DFT results

PET-MAD-S 1.6 (machine-learned potential) run on Cd2Hg5Te7 (I-4m2), In substituting for Hg (site 1 of 3), 1 in 10 finished: substitution energy = -0.60 eV
optB88-vdW run on hexagonal Sb₂Te (P3̄m1), Nb replacing Sb (Nb_Sb) (site 3 of 3), substituted fraction x = 1/24 (remark: doubtful: it includes the strain energy of another functional's geometry) finished: substitution energy = 2.16 eV
LDA run on Tl₃CoCl₅ (I4/mcm) finished: maximum site-projected spin moment = 2.378 μB
r2SCAN run on TaMoS₂Se₂ (P3m1), Sb replacing Se (Sb_Se) (site 1 of 4), substituted fraction x = 1/12 finished: DOS within ~0.4 eV of EF = 0.503 states/eV per atom
PBEsol run on Sc2SbAsO6 (Pm) finished: hole effective mass mh* harmonically averaged over directions = 1.762 m₀, mixing energy relative to ScAsO₃ and ScSbO₃ in the R3m structure = 2.894 meV atom⁻¹
PBEsol+DMFT run on HfNbO4 (P-421m), neutral O vacancy (next to 2 Hf and 1 Nb), 24-atom cell finished: maximum PM-phase persistent d-shell moment = 0.627 μB, largest instantaneous d-shell moment m_inst = 1.557 μB
r2SCAN run on Sb₃Te₄ (Cmmm) finished: length of lattice vector b = 12.23 Å, crystallographic density Dx = 6.144 g cm⁻³, mean nearest-neighbour distance = 3.077 Å, average distance between Sb and its 6 nearest neighbours = 3.095 Å
optB88-vdW run on (110) YScRuAg surface (P4mm), t_film = 9.3 Å (remark: doubtful: it includes the strain energy of another functional's geometry) finished: surface energy per unit area = 1.51 J/m2
vdW-DF2 run on (100) SrGaN surface (P4/nmm), t_film = 13.2 Å finished: work function φ = 3.17 eV
r2SCAN run on Cs₃PdH₅ (P4/mbm), neutral H vacancy defect (Vac_H) (6-fold site), 36-atom supercell, referenced to the pure elements finished: formation enthalpy = 1.00 eV
LDA run on BaCuCrTe₃ (P2₁/m), neutral interstitial Te (Teᵢ), 24-atom supercell, referenced to the pure elements (remark: doubtful: it includes the strain energy of another functional's geometry) finished: formation enthalpy = 0.36 eV
PBEsol run on U₂OsAl₃ (P6₃/mmc) finished: net spin moment = 0.72 μ_B/atom
MACE-MPA-0 (machine-learned potential) run on (110) Ti₂MoAl surface (P4/mmm), t_film = 11.4 Å finished: surface energy per unit area = 2.01 J/m2
r2SCAN run on InAl₄N₅ (Imm2), neutral Al vacancy defect (Vac_Al) (site 1 of 2), 50-atom supercell, referenced to the pure elements finished: formation enthalpy = 9.49 eV
r2SCAN run on (010) CrPdAs surface (Pnma), t_film = 3.8 Å finished: net spin moment = 1.25 μ_B/atom
HSE06 run on Ag6Al5 (Cm), neutral Al vacancy (next to 8 Ag and 4 Al), 33-atom cell finished: DOS within ~0.4 eV of EF = 0.267 states/eV per atom